compound, case, theory, remark, change in adsorption energy relative to the clean surface (positive = weaker binding) [eV]
Si2Cl6 on Si-terminated Mo3Si(110) with a preadsorbed CO density of 3.0 × 10¹⁴ cm⁻², in-plane cell area 1.35 nm², rev-vdW-DF2, this method missed its lab check on clean surfaces; it binds differently on the clean surface, -0.01
adsorbed Rh(CH2CHCH2)(CO)2 on Rh(211) with preadsorbed CO at 7.5 per nm², in-plane cell area 1.07 nm², RPBE//rev-vdW-DF2, "the same calculation in rev-vdW-DF2 missed its lab check on clean surfaces; the layer rearranges into a higher form than its reference, and a lower one may exist; it binds differently on the clean surface", 3.17
adsorbed CO2 on Ir(211) with preadsorbed CO at 9.1 per nm², in-plane cell area 1.09 nm², optB88-vdW//rev-vdW-DF2, the same calculation in rev-vdW-DF2 missed its lab check on clean surfaces; it binds differently on the clean surface, 0.33
CH3CH2I* on Ru(0001) at an acac precoverage of 2.5 nm⁻², "1.59 nm² cell, acac: acetylacetonate", rev-vdW-DF2, this method missed its lab check on clean surfaces; the clean surface's cell may differ in width, -0.18
HCOOH* on Mo(321) at an acac precoverage of 1.8 nm⁻², "1.67 nm² cell, acac: acetylacetonate", rev-vdW-DF2, this method missed its lab check on clean surfaces; the layer has a lower arrangement that the search missed; the clean surface's cell may differ in width, 0.00
Co(acac)3 adsorbed on Si-terminated CoSi2(111) precovered with 16.1 Si per nm², "1.49 nm² cell, acac: acetylacetonate", rev-vdW-DF2, this method missed its lab check on clean surfaces; it binds differently on the clean surface, -0.74
TaBr5 on Si-terminated TaSi2(10-12) with a preadsorbed CH3 density of 6.5 × 10¹⁴ cm⁻², in-plane cell area 1.53 nm², rev-vdW-DF2, this method missed its lab check on clean surfaces; the surface itself rearranges; an adsorbed state may be short-lived; the clean surface was searched harder than the layer; it binds differently on the clean surface, 1.45
Sc(Me-amd)3 adsorbed on Al/Sc-terminated Al3Sc(111) precovered with 6.9 CH3 per nm², "2.03 nm² cell, Me-amd: N,N'-dimethylacetamidinate", optB88-vdW//rev-vdW-DF2, the same calculation in rev-vdW-DF2 missed its lab check on clean surfaces; it binds differently on the clean surface, 1.55
SiH3CH3 adsorbed on Co/Si-terminated CoSi(100) precovered with 8.5 Cl per nm², 1.17 nm² cell, RPBE//rev-vdW-DF2, the same calculation in rev-vdW-DF2 missed its lab check on clean surfaces; the surface itself rearranges; it may split as it lands; it binds differently on the clean surface, 0.67
"SiH4 on the Si-terminated TiSi2(111) slab (Strukturbericht C54, initial I adatom density 6.6 per nm²)", in-plane cell area 1.36 nm², optB88-vdW//rev-vdW-DF2, the same calculation in rev-vdW-DF2 missed its lab check on clean surfaces; the surface itself rearranges; an adsorbed state may be short-lived; a pose with a barely broken bond is lower, -0.02
Si3H8* on C6H6-precovered Si-terminated t-MoSi2(112) (1.8 C6H6 per nm²), in-plane cell area 1.65 nm², r2SCAN+rVV10//rev-vdW-DF2, the same calculation in rev-vdW-DF2 missed its lab check on clean surfaces; the clean surface's cell may differ in width, -0.10
Al(CH3)2Cl adsorbed on Al-terminated RuAl(100) precovered with 2.5 Me-amd per nm², "1.61 nm² cell, Me-amd: N,N'-dimethylacetamidinate", optB88-vdW//rev-vdW-DF2, the same calculation in rev-vdW-DF2 missed its lab check on clean surfaces; the clean surface's cell may differ in width, 0.29
adsorbed SiH3SiH2SiH2 on iPr-amd-precovered (1.3 nm⁻²) Ni/Si-terminated NiSi(111), "1.54 nm² cell, iPr-amd: N,N'-diisopropylacetamidinate", optB88-vdW//rev-vdW-DF2, the same calculation in rev-vdW-DF2 missed its lab check on clean surfaces; the clean surface's cell may differ in width, 0.02